Calculated properties

PdAl in P213, Ir substituting for Al, 1 in 16
functional: MS2
D(E) averaged from about 0.4 eV below to about 0.4 eV above EF: 0.375 states/eV per atom

triclinic Pd4 Sb4 Zr3 in P1, neutral missing Zr atom (8-fold site), 33-atom cell
functional: PBEsol
D(E) averaged from about 0.4 eV below to about 0.4 eV above EF: 0.477 states/eV per atom